First-principles data

DFT (PBEsol) run on TiN (titanium nitride) [I4/mmm], C_{N} defect, -0.75% (001) epitaxial strain, dopant fraction 1/16 finished: ΔE_sub = 1.9 eV
DFT (PBEsol) run on ordered Ge0.5Si2.5N4 [Pm], C_{N} defect (site 7 of 8), on 1 of 16 sublattice sites finished: length of lattice vector a = 7.737 Å, cell length b = 2.957 Å, cell length c = 7.723 Å, average distance from the dopant site to its 3 nearest neighbors = 1.809 Å, ΔV/V (per-atom volumes) = 1.330 %
DFT-LDA run on MnPdTe2 [P-3m1], (10-10) surface plane, 10.7 Å thin film (remark: doubtful: it includes the strain energy of another functional's geometry) finished: surface energy = 0.7 J/m^2
r2SCAN meta-GGA run on γ-TiAl [P4/mmm], (101) surface, 11.5 Å film finished: average distance from each atom to its closest neighbor = 2.779 Å, height difference between the highest and lowest nuclei in the film = 9.340 Å, minimum nearest-neighbour distance = 2.749 Å
DFT (PBE) run on Al2Cu, (101) film, around 10 angstroms thick, outermost copper swapped out for iridium (remark: doubtful) finished: mean density of states in a window of roughly ±0.2 eV centred on E_F = 0.360 states/eV per atom
DFT-LDA run on ordered Sc0.5Al0.5N [R3m], (11-20) surface plane, 9.7 Å thin film finished: average distance from each atom to its closest neighbor = 1.899 Å, height difference between the highest and lowest nuclei in the film = 8.361 Å, minimum nearest-neighbour distance = 1.805 Å
DFT (PBE) run on cubic SrSnO3 [Pm-3m], Bi substituting for Sn, 1 in 8 finished: calculated widest DOS gap near the Fermi level E_F = 1.290 eV, calculated energy of the lowest unoccupied state relative to the highest occupied state = 0.000 eV; vs lab value: undoped SrSnO3 (perovskite, Pnma): optical gap 4.06 eV
optB86b-vdW run on ordered Hf0.25Ti0.25Zr0.5O2 [I-42m], neutral Hf_{Zr} defect, 48-atom cell, chemical potentials of the pure elements (remark: doubtful: it includes the strain energy of another functional's geometry) finished: E_f = -0.3 eV
r2SCAN meta-GGA run on ordered MgSn0.5Si0.5N2 [P21] finished: average electron effective mass = 0.30 m_e
r2SCAN meta-GGA run on Pd2Au3Ag [C2/m] finished: minimum nearest-neighbour distance = 2.843 Å
r2SCAN meta-GGA run on Mg2Pb [Fm-3m], (111) surface, 8.0 Å film finished: calculated E_g = 0.5 eV
DFT (PBE) run on B20 iron monosilicide, Sn_{Si} defect, on 1 of 16 sublattice sites (remark: doubtful: the moment doesn't fit the electron count, so bands are partly filled on this k-mesh) finished: net magnetic moment of the simulation cell (spin only) = 14.59 μB, largest local magnetic moment (spin contribution) = 1.185 μB